tetragonal LaFeGa3 (space group I4mm, tetragonal)
functional: PET-OMat-S (machine-learned potential)
remark: doubtful: it relaxed to a cell whose proportions differ from the given one's by over 8%; without LO-TO splitting
highest optical phonon frequency at Γ: 253 cm⁻¹